DFT results

Crystal; Space group; System; Functional; Remark; Result; experiment
AuCuGe2(10-10) slab; P-3m1; 13.7 Å thick; PBEsol; doubtful: it includes the strain energy of another functional's geometry; surface energy γ 0.8 J/m²; -
ordered CdSe0.5Te0.5(100) slab; Pmn21; 6.7 Å thick; PBE0@PBE; -; electron affinity χ 3.4 eV; -
K2PtCl6-type rubidium hexachlorotitanate(111) slab; -; 5.9 Å thick; LDA; -; electron affinity χ 4.8 eV; -
ReAg2Cl6; R-3; two-dimensional crystal, 1L nanosheet; rev-vdW-DF2; -; magnetization M 0.3 Bohr magnetons per atom; -
thallium lead iodide(110) slab; Cmcm; 17.5 Å thick; PBEsol; -; electron affinity χ 3.7 eV; -
rock-salt silver chloride; Fm-3m; -; PBEsol; doubtful: it includes the strain energy of another functional's geometry; formation energy per atom -0.4 eV per atom; formation enthalpy = -127.1 kJ/mol (298 K)
LiIrGa2; Fm-3m; (110) surface, 10.6 Å film; LDA; -; vacuum work function 4.4 eV; -
ordered ZrBr1.5Cl2.5; P1; -; PBE+D3(BJ); doubtful; CBM effective mass 3.06 m₀; -
TaTiV2Si8; C222; -; PBE; -; average distance d_avg from Ta to the 10 nearest atoms 2.670 Å; -
Ge; P-3m1; Ga substituting for Ge, 1 in 36; LDA; doubtful: it includes the strain energy of another functional's geometry; substitutional energy -0.1 eV; -
PtSTe; -; sheet; PBE; doubtful; electron affinity χ 3.9 eV; -
TaMo3S5Se3; Pm; -; r2SCAN+rVV10; -; electronic DOS in a window of about ±0.4 eV centered on the Fermi energy 0.215 states/eV per atom; -
CdSnF6; R-3; Bi incorporated on the Sn sublattice, +3% biaxial strain in the (0001) plane, 1/4 doping; r2SCAN; -; "net spin magnetisation per cell 1 μB; maximum local spin moment 0.136 μB"; -
NiAl; R-3m; -; PBEsol; -; "unit-cell edge length a 4.049 Å; unit cell dimension c 4.955 Å; ρ_calc 6.067 g/cc; average nearest-neighbor distance 2.478 Å; average distance d_avg from Ni to the 8 nearest atoms 2.479 Å"; NiAl (Pm-3m): density = 5.86 g/cm³
ordered InTe0.5Se0.5; Cm; two-dimensional crystal, 2 monolayers; LDA; doubtful; ionization potential (IP) 5.5 eV; -
NbBiCl; P3m1; sheet, 4 layers; rev-vdW-DF2; -; vacuum work function 4.1 eV; -